Simulation summary

Q: What does DFT (r2SCAN) give for AgZnPO4 (P21/c)?
A: The formation energy is -1.80 eV/atom.

Task: estimate the r2SCAN+rVV10 result for InAgGeS4 (#82).
Answer: formation energy -0.49 eV/atom

Task: estimate the DFT (r2SCAN) result for ScTiCoNi (#216).
Answer: formation energy -0.32 eV/atom

Q: What does r2SCAN+rVV10 give for tetragonal CsAgCl$_{2}$?
A: The formation energy is -1.51 eV/atom.

Q: What does DFT (r2SCAN) give for LiBa$_{4}$CuO$_{4}$(CO$_{3}$)$_{2}$ (#121)?
A: The formation energy is -2.32 eV/atom.

Q: What does r2SCAN+U give for monoclinic Li$_{2}$Co(SO$_{4}$)$_{2}$?
A: The formation energy is -1.86 eV/atom.

Task: estimate the DFT (r2SCAN) result for BeCdSn$_{2}$P$_{4}$ (#82).
Answer: formation energy -0.21 eV/atom

Q: What does r2SCAN+rVV10 give for BiAs$_{3}$S$_{6}$ (#11)?
A: The formation energy is -0.18 eV/atom.

Task: estimate the r2SCAN+rVV10 result for beta-Cu$_{2}$HgI$_{4}$.
Answer: formation energy -0.25 eV/atom

Task: estimate the DFT (r2SCAN) result for YS2 (C2/m).
Answer: formation energy -2.00 eV/atom

Task: estimate the DFT (r2SCAN) result for TaRuP (#62).
Answer: formation energy -0.85 eV/atom

Task: estimate the DFT (r2SCAN) result for RbAlF$_{4}$ (#127).
Answer: formation energy -3.65 eV/atom